Computed values

| formula | space group | case | method | remark | result |
|---|---|---|---|---|---|
| clean (100) facet of TiN | - | ordered monolayer of the phosphonic acid C12H27O3P (R-PO(OH)2 → RPO3* + H2, R = dodecyl), 1-molecule cell, 3.74 molecules/nm² | optB88-vdW on rev-vdW-DF2 geometries | not checked against measurements; noisy by about 0.05 eV | work function of the bare surface 3.20 eV |
| monoclinic HfO2 | P21/c | interstitial Cu, net spin 0 μB at charge +3 and 1 μB at charge +2 | HISS | the host also self-traps holes; such values missed their lab check | vertical optical transition energy for hole ionization at q = +3 2.10 eV |
| amorphous InGaZnO4 of low density (4.75 g/cm³) | - | nearest metal to an H on metal at an O vacancy holding one H (charge +1) | LAK ΔSCF on r²SCAN geometries | not checked against measurements; a learned potential made the glass | dispersion (1 s.d.) of zinc 2p core-level shifts among the 4 such sites occupied by zinc 0.27 eV |
| missing O atom with F added, near the boundary of amorphous HfO₂ on amorphous In₃GaZn₂O₈ | - | 6.4 Å into the a-In₃GaZn₂O₈ from interface 1 | HISS | one site in one model; a lower structure may be missing; not checked against measurements | E_reaction (passivation, F₂ reservoir) at EF = E_midgap of amorphous In₃GaZn₂O₈, negative for exothermic -2.46 eV; E_reaction (passivation by HF, −1/2 H₂) at EF = E_midgap of a-In₃GaZn₂O₈, negative for exothermic 0.58 eV |
| amorphous Ta48Al12C40 | - | melt-quenched | PBEsol | some light atoms bonded to each other; one sample is partly crystalline; a learned potential made the glass | total DOS per atom at the Fermi energy 0.35 states/(eV atom) |
| C-type Sc₂O₃ | - | Hᵢ center, in the lowest-energy configuration along its migration path | PBEsol | not checked against measurements | relaxation volume at charge +1, Fermi level at the top of the valence band 2.4 Å³; relaxation volume in charge state +1 with the Fermi level at the conduction band minimum 3.4 Å³ |
| nitrogen substituting for oxygen in amorphous indium gallium oxide with In:Ga = 3:1 | - | - | r2SCAN | a learned potential made the glass; not checked against measurements, and a related check on crystals missed; a single hole may be bound too weakly | standard deviation over sites of the effective correlation energy U 0.44 eV |
| Ge | - | Fᵢ–V_{Ge} complex, at the measured lattice, charge +1, atom: F with 1 Ge at 1.84 Å, part of the defect | r²SCAN ΔSCF | such values missed their lab check, which had only other elements; one k-point can split like atoms by about 0.3 eV; less sure, as charge may have moved towards the hole | F 1s core-level shift with respect to the fluorine interstitial in the -1 charge state 2.23 eV; final-state contribution to the F 1s core-level shift relative to interstitial F in charge state -1 0.20 eV |
| reaction HMe-amd* → Me-amd* + H* on Al/Ni-terminated NiAl(110) | - | HMe-amd: N,N'-dimethylacetamidine, Me-amd: N,N'-dimethylacetamidinate | RPBE//rev-vdW-DF2 | - | transition-state energy referenced to the vapor-phase reactant 0.46 eV |
| wurtzite-structure Al₀.₇₅Sc₀.₂₅N with 6.25% cation-site occupancy by silicon and 2.08% charge-compensating metal-site vacancies | - | (0001) layer biaxially strained by 0%, one quasi-random Al₃₂Sc₁₂Si₃N₄₈ structure, one polar domain | LDA | not checked against measurements | e33 2.48 C/m²; e31 -0.64 C/m²; e15 -0.30 C/m²; e31,f -2.02 C/m² |
| C2H6 adsorbed on a free sheet of graphene | - | coverage 0.77 per nm², intact | r²SCAN+rVV10 | - | energy of adsorption, negative when adsorption is favorable -0.20 eV |
| bare Ru(0001) | - | reaction Ta(NMe2)5 → C10H29N5Ta* + H* (by C-H scission; Ta(NMe2)5 = pentakis(dimethylamido)tantalum) at a full inhibitor layer of acetic acid (bound by AcOH → C2H3O2* + ½ H2; 7.6 per nm²), less one molecule per cell,, 1.57 nm² cell, gas at 10 Pa | transition-state theory on r²SCAN+rVV10 | not checked against measurements; with estimated vibrations | kB T² d ln k/dT for the reaction from the adsorbed state at 250 °C 1.62 eV; base-10 logarithm of the Arrhenius A factor for reaction from the adsorbed precursor state in s⁻¹ at 250 °C 9.6; log10[k(250 °C)/s⁻¹] for the adsorbed precursor state reacting -6.0; log10 γ (γ = reaction probability per collision) at 250 °C -20.8 |
| gaseous TaI2 | - | name: tantalum diiodide | ωB97M-V//ωB97X-D3(BJ) | a ground state's spin is unsure | 2S+1 (ground state) 4 |
| gas-phase dissociation Ti(C5Me5)(OMe) → Ti(OMe) + C5Me5 | - | - | PBE0-D3(BJ)//ωB97X-D3(BJ) | not checked against measurements; a ground state's spin is unsure | BDE at 0 K 4.25 eV |
| α-cristobalite SiO2(101) with 4.9 Si-H per nm² | - | reaction MoOCl4 → MoOCl4* (with its Mo=O added across a bond of the surface's Si, which opens), 1.63 nm² cell, gas at 10 Pa | transition-state theory on rev-vdW-DF2//r²SCAN+rVV10 | this method missed its lab check on sticking probabilities; with estimated vibrations | log10[k(250 °C)/s⁻¹] for the adsorbed precursor state reacting -2.6 |
| A-type La₂O₃ | - | Rh_{La} center | r²SCAN with HSE06 band edges | less sure for a partly filled d or f shell; r2SCAN misplaces the host's 4f levels; a charge may not be stable; an unsure finite-size correction; the carriers may be the host's own; the host's gap may be too narrow | E(6+/5+) - E_VBM 0.21 eV; E_CBM - E(6+/5+) 5.07 eV |
| the gas-phase silylation TiF4 + SiH2Cl2 → Ti(SiHCl2)F3 + HF | - | - | transition-state theory with Eckart tunneling on CCSD(T)//ωB97X-D3(BJ) | not checked against measurements; its basis overbinds saddles with such heavy atoms, so the barrier is probably too low | base-10 logarithm of the limiting high-pressure rate constant k∞ in cm³ molecule⁻¹ s⁻¹ at 100 °C -44.4; base-10 logarithm of the limiting high-pressure rate constant k∞ in cm³ molecule⁻¹ s⁻¹ at 200 °C -37.9; base-10 logarithm of the limiting high-pressure rate constant k∞ in cm³ molecule⁻¹ s⁻¹ at 300 °C -33.7; base-10 logarithm of the limiting high-pressure rate constant k∞ in cm³ molecule⁻¹ s⁻¹ at 400 °C -30.7 |
| a-Al₂O₃ with 7.2 F/nm² | - | reaction [C6H7N]* + MoO2Cl2 → [C6H7N]·MoO2Cl2 at a full inhibitor layer of aniline (bound by aniline → aniline*; 0.9 per nm²), 1.11 nm² supercell, gas pressure 10 Pa | transition-state theory on r²SCAN+rVV10 | not checked against measurements; one patch of a glass that a learned potential made; the slab has a lower form; with estimated vibrations | log10 of the first-order rate constant for desorption of the gaseous product in s⁻¹ at 400 °C 11.4; log10 γ (γ = reaction probability per collision) at 400 °C -9.5 |
| Si(100)-(2×1), with one H on each dimer atom | - | one impact of a neutral 50 eV Ar atom, incident along the normal, on a line that passes 1.92 Å from Si 1.2 Å below the top and 0.14 Å from Si 2.5 Å below the top, slab at 0 K, depths below the host's highest atom, negative above it | r²SCAN molecular dynamics | one trajectory, not a mean | instantaneous projectile kinetic energy (t = 0.8 fs) 50.02 eV; instantaneous projectile kinetic energy (t = 5 fs) 49.97 eV; instantaneous projectile kinetic energy (t = 9.2 fs) 49.81 eV; instantaneous projectile kinetic energy (t = 13.4 fs) 49.18 eV; instantaneous projectile kinetic energy (t = 17.7 fs) 46.91 eV; instantaneous projectile kinetic energy (t = 22.1 fs) 40.97 eV |
| amorphous In-Ga-Zn oxide (In:Ga:Zn = 1:1:2) | - | Zn atom (neighbours O at 1.83, 1.85 and 1.99 Å; nearest metal Ga at 2.75 Å; 2.39 Å from the defect) at an O vacancy (charge +2; the missing O was bonded to 1 Ga and 2 Zn; nearest metals Zn at 2.4 Å, Zn at 2.5 Å, Ga at 3.0 Å, Zn at 3.6 Å and Zn at 3.6 Å) | LAK ΔSCF on r²SCAN geometries | not checked against measurements; a learned potential made the glass; without the cell's charged background, about 0.2 eV higher per unit of positive charge | Zn 2p XPS binding energy shift vs. the mean over Zn atoms in the defect-free film 0.73 eV |
| intermetallic LiAg₂Al | Fm3̄m | - | RPBE + Boltzmann transport with electron-phonon scattering | the same calculation in r2SCAN missed its lab check | ρph(295 K) 5.33 micro-ohm cm; electron mean free path λ at 295 K, from the ρλ product and the phonon-limited resistivity 17.1 nm |
| reaction Si₃H₈* + F* → SiH₃SiH₂SiH₂* + HF* on Si-terminated TaSi₂(101̄2) | - | - | RPBE//rev-vdW-DF2 | not checked against measurements | energy of reaction with all species adsorbed separately 0.47 eV |
| reaction Ti(N(CH3)2)4(g) + Al(C2H5)3(g) → TiAl(s) + 2 HN(CH3)2(g) + 2 CH3NCH2(g) + 3 C2H4(g) + 3/2 H2(g) | - | - | RPBE//rev-vdW-DF2 | this method missed its lab check, putting depositions too far uphill | reaction energy without zero-point or thermal corrections 4.81 eV; Gibbs free energy change at 200 °C for gaseous reactants and products each at 1 bar 0.00 eV; Gibbs free energy change at 300 °C for gaseous reactants and products each at 1 bar -0.88 eV; Gibbs free energy change at 400 °C for gaseous reactants and products each at 1 bar -1.75 eV |
| Cl atom elimination from WH₂Cl₃ upon gas-phase electron capture to leave the WH₂Cl₂⁻ anion | - | - | ωB97M-V//ωB97X-D3(BJ) | not checked against measurements; a structure keeps a stray imaginary mode | thermodynamic threshold energy at 0 K 1.67 eV |
| clean W(110) | - | tetrakis(dimethylamido)hafnium adsorbed on a full inhibitor layer of 1,2-ethanedithiol (bound by ethanedithiol → C2H4* + 2 S* + H2; 2.0 per nm²), less one molecule per cell,, 1.48 nm² supercell, gas pressure 10 Pa | transition-state theory on rev-vdW-DF2//r²SCAN+rVV10 | not checked against measurements; with estimated vibrations | common logarithm of the fraction of sites occupied by the intact molecule at equilibrium at 250 °C, disregarding reactions -7.1 |
| amorphous oxide with a metal composition of In:Ga:Zn = 4:2:3 | - | Ga atom (bonded to 5 O; 3.96 Å from the defect) at an O vacancy (charge +2; the missing O was bonded to 4 In; nearest metals In at 2.3 Å, In at 2.3 Å, In at 2.6 Å, In at 2.6 Å and In at 3.3 Å) | r2SCAN | not checked against measurements; a learned potential made the glass; without the cell's charged background, about 0.2 eV higher per unit of positive charge; with the core hole its sign may differ | initial-state chemical shift of the Ga 1s binding energy from its mean in the defect-free film 0.01 eV; initial-state gallium 1s core-electron binding energy minus that of the same atom without the defect 0.16 eV |
| free pair of neutral nitrogen and copper atoms | - | screened-to-unscreened ratio of the internuclear potential, for the lowest state found | scalar-relativistic r²SCAN | not checked against measurements | ratio of the interatomic potential to the unscreened nuclear Coulomb repulsion at 1.5 Å -0.000786 |
| V_O+H+F near the interface of amorphous Al₂O₃ on amorphous InGaZnO₄ | - | 0.4 Å into the a-Al₂O₃ from interface 2 | HSE06 | one site in one model; includes a wider rearrangement of the stack; an unsure charge correction; a lower structure may be missing; not checked against measurements | passivation reaction energy (exothermic negative), chemical potentials from H₂ and F₂ molecules, Fermi level at midgap of amorphous InGaZnO₄ -4.86 eV; passivation reaction energy (negative if exothermic) from HF (Fermi level at mid-gap of amorphous InGaZnO4) -1.95 eV |
| an O vacancy near the interface of amorphous Al2O3 on bixbyite In2O3(001) | - | 0.1 Å into the amorphous Al2O3 from interface 1, at a site bonded to 2 Al + 2 In, Fermi level at the VBM of bixbyite In2O3, against O2 molecules | HSE06 | one site in one model; includes a wider rearrangement of the stack; not converged with the cell's size; not checked against measurements | formation energy, charge state +1 1.49 eV; formation energy, charge state 0 4.00 eV |
| ruthenium silicide Ru₂Si | Pnma | freestanding (001) thin film (t = 0.99 nm), 16 atomic planes, both surfaces ending in Si 0.24 Å above the adjacent Ru plane as cut | PBEsol + non-self-consistent spin-orbit coupling on rescaled r²SCAN geometries | - | g(EF), electronic density of states per atom at the Fermi level 0.797 states/(eV atom) |
| gaseous GeF2(NH2)2⁻ | - | doublet, anion of: diaminodifluorogermane | ωB97X-D3(BJ) | - | lowest Hirshfeld spin population (Nα − Nβ) of one amido ligand 0.06; highest sum of Hirshfeld atomic spin populations over one amido ligand 0.09 |
| 4H-SiC | - | Au_{Si} center, Si(h) site, total magnetization 3 μ_B (q = 0) and 2 μ_B (q = -1) | HISS | such values missed their lab check | vertical optical emission energy, conduction band to defect, charge 0 before capture 1.56 eV; E_opt (vertical), electron photoionization to the conduction band from charge -1 2.13 eV; Eem^vert (h⁺ capture, initial q = -1) 1.55 eV; vertical optical transition energy for hole ionization at q = 0 2.12 eV |